We ran RPBE on the (010) face of PdNbB (Cmcm, No. 63) (remark: on (010), next to Pd) and found that its barrier to splitting gaseous H2 in RPBE is 0.38 eV and its transition-state energy for splitting H2 in RPBE is 0.38 eV.
We ran derived from HSE06, and from the study of doping limits (r2SCAN+rVV10, against HSE06's band edges) on Mg2SeS (I-42d, No. 122) and found that its span between the two doping limits is 4.19 eV.
When CaZrP2 (I41/amd) is calculated with r2SCAN, the shear modulus is 60 GPa and the Young's modulus is 147 GPa.
When In2SbSe (P4/mmm, No. 123) is calculated with r2SCAN+rVV10, the bulk modulus is 62 GPa.
We ran r2SCAN+rVV10 on NiZr3O (Cmcm, No. 63) and found that its density is 7.28 g/cm³, its energy above competing phases is -25 meV/atom, its cohesive energy is 6.57 eV/atom and its states at Fermi level is 0.62 per eV per atom.
In the lab, CdSiAs2 (I-42d) shows a formation enthalpy of -74.5 kJ/mol, or -0.193 eV/atom. We ran r2SCAN+rVV10 on chalcopyrite cadmium silicon arsenide and found that its formation energy is -0.2 eV/atom.
When V9Sc7O24 (P1, No. 1) is calculated with r2SCAN, the formation energy is -3.2 eV/atom.
We ran r2SCAN on Co16Ta6Ge7 (Fm-3m, No. 225) and found that its bulk modulus is 221 GPa.
When InYSe3 (Pnma, No. 62) is calculated with HSE06, the volume is 24 Å³/atom.
When Li at infinite dilution in AlCo28 (I-43m, No. 217) is calculated with r2SCAN, the heat of solution of Li is 0.18 eV, the heat of solution of Li at saturation is 0.18 eV and the change of volume by one atom of Li is -0.6 Å³.
We ran HSE06, as a correction to r2SCAN+rVV10 on the (010) face of In4Sb3P (Pmm2, No. 25) and found that its ionisation energy by HSE06 is 4.75 eV and its electron affinity by HSE06 at the most stable face is 4.29 eV.
We ran r2SCAN+rVV10 on the (0001) face of InGeTe3 (P-31m, No. 162) and found that its semilocal electron affinity is 4.88 eV and its semilocal ionisation energy is 5.37 eV.